crystal & symmetry & case & method & remark & result \\
\hline
AlGaMn2(110) & Pmmm & t_film = 10.9 Å & GGA-PBE & - & mean distance to the closest neighbouring atom 2.617 Å; slab thickness d between the centres of the outermost atoms 9.079 Å; shortest interatomic distance 2.606 Å \\
MnCu & R-3m & (10-10) surface, 4.9 Å film & GGA-PBEsol & doubtful & mean distance to the closest neighbouring atom 2.332 Å; slab thickness d between the centres of the outermost atoms 4.186 Å; shortest interatomic distance 2.224 Å \\
CaHgF4 & Cmmm & (010) surface, 11.1 Å film & GGA-PBEsol & - & mean distance to the closest neighbouring atom 2.223 Å; slab thickness d between the centres of the outermost atoms 10.12 Å; shortest interatomic distance 2.188 Å \\
Bi2Sb2Se2STe3 & - & sheet & GGA-PBE & - & mean distance to the closest neighbouring atom 2.876 Å; z_max − z_min of the atomic positions 7.344 Å; unit cell dimension a 4.238 Å; unit-cell parameter b 7.341 Å; average nearest-neighbor distance around Se (CN = 3) 2.966 Å; average nearest-neighbor distance around S (CN = 3) 2.738 Å \\
Ga3AsSb2 & Imm2 & (010) surface, 12.9 Å film & GGA-PBE & - & mean distance to the closest neighbouring atom 2.561 Å; slab thickness d between the centres of the outermost atoms 11.23 Å; shortest interatomic distance 2.474 Å \\
Ti5WC6(100) & C2/m & t_film = 19.2 Å & LDA & - & mean distance to the closest neighbouring atom 2.100 Å; slab thickness d between the centres of the outermost atoms 17.10 Å; shortest interatomic distance 2.038 Å \\
Al7Cu(110) & Pmmm & t_film = 9.1 Å & GGA-PBEsol & - & mean distance to the closest neighbouring atom 2.709 Å; slab thickness d between the centres of the outermost atoms 7.066 Å; shortest interatomic distance 2.576 Å \\
SrCuNiAs2 & I-4m2 & (100) surface, 8.3 Å film & GGA-PBEsol & - & mean distance to the closest neighbouring atom 2.486 Å; slab thickness d between the centres of the outermost atoms 6.743 Å; shortest interatomic distance 2.276 Å \\
antimony(III) telluride & R-3m & sheet, 2-layer-thick film & PBE+D3(BJ) & - & mean distance to the closest neighbouring atom 3.028 Å; z_max − z_min of the atomic positions 17.41 Å; mean layer spacing 10.03 Å \\
Pd2LaSb2(100) & P4/nmm & t_film = 4.7 Å & GGA-PBE & - & mean distance to the closest neighbouring atom 2.748 Å; slab thickness d between the centres of the outermost atoms 3.154 Å; shortest interatomic distance 2.687 Å \\
BaSeS(010) & Cc & t_film = 7.4 Å & GGA-PBE & - & mean distance to the closest neighbouring atom 2.575 Å; slab thickness d between the centres of the outermost atoms 5.607 Å; shortest interatomic distance 2.254 Å \\
TaReS2Te2 & Imm2 & (110) surface, 10.2 Å film & GGA-PBEsol & - & mean distance to the closest neighbouring atom 2.470 Å; slab thickness d between the centres of the outermost atoms 8.637 Å; shortest interatomic distance 2.302 Å \\
ZrO2 & Pca21 & (100) surface, 7.9 Å film & GGA-PBEsol & - & mean distance to the closest neighbouring atom 2.019 Å; slab thickness d between the centres of the outermost atoms 7.164 Å; shortest interatomic distance 2.013 Å \\
Mo & Im-3m & (001) surface, 15.8 Å film & GGA-PBE & - & mean distance to the closest neighbouring atom 2.675 Å; slab thickness d between the centres of the outermost atoms 13.91 Å; shortest interatomic distance 2.624 Å \\
ZnMgO2(11-20) & R-3m & t_film = 4.5 Å & GGA-PBEsol & - & mean distance to the closest neighbouring atom 2.011 Å; slab thickness d between the centres of the outermost atoms 2.927 Å; shortest interatomic distance 1.996 Å \\
sodium iron arsenide(100) & P4/nmm & t_film = 3.9 Å & GGA-PBE & doubtful & mean distance to the closest neighbouring atom 2.443 Å; slab thickness d between the centres of the outermost atoms 2.627 Å; shortest interatomic distance 2.260 Å \\
rutile-type silicon dioxide(001) & - & t_film = 4.0 Å & GGA-PBE & - & mean distance to the closest neighbouring atom 1.665 Å; slab thickness d between the centres of the outermost atoms 2.988 Å; shortest interatomic distance 1.635 Å \\
Al2Cu3(001) & C2/m & t_film = 15.5 Å & GGA-PBEsol & - & mean distance to the closest neighbouring atom 2.470 Å; slab thickness d between the centres of the outermost atoms 13.02 Å; shortest interatomic distance 2.387 Å \\
magnesium germanium nitride(10-10) & R-3m & t_film = 4.3 Å & GGA-PBEsol & - & mean distance to the closest neighbouring atom 1.991 Å; slab thickness d between the centres of the outermost atoms 3.949 Å; shortest interatomic distance 1.866 Å \\
rhodium germanide & - & (100) film, around 9 angstroms thick, outermost germanium swapped out for silicon & GGA-PBE & - & mean distance to the closest neighbouring atom 2.415 Å; z_max − z_min of the atomic positions 7.227 Å; distance from a substituted site to the nearest host atom in the film 2.349 Å \\
Au2RbCsSe2 & - & (010) film, slab thickness of about 11 Å, indexed in the ordered cell, Rb atoms nearest the surface replaced with K & GGA-PBE & - & mean distance to the closest neighbouring atom 2.800 Å; z_max − z_min of the atomic positions 7.328 Å; distance from a substituted site to the nearest host atom in the film 3.222 Å \\
NaCl-type erbium arsenide(110) & - & t_film = 4.0 Å & GGA-PBEsol & not the ground state & mean distance to the closest neighbouring atom 2.759 Å; slab thickness d between the centres of the outermost atoms 2.300 Å; shortest interatomic distance 2.759 Å \\
Ni2Co3Si10(001) & C2/m & t_film = 8.0 Å & r²SCAN & - & mean distance to the closest neighbouring atom 2.288 Å; slab thickness d between the centres of the outermost atoms 7.102 Å; shortest interatomic distance 2.268 Å \\
AlGa3N4(11-20) & P3m1 & t_film = 6.3 Å & GGA-PBEsol & - & mean distance to the closest neighbouring atom 1.858 Å; slab thickness d between the centres of the outermost atoms 4.829 Å; shortest interatomic distance 1.791 Å \\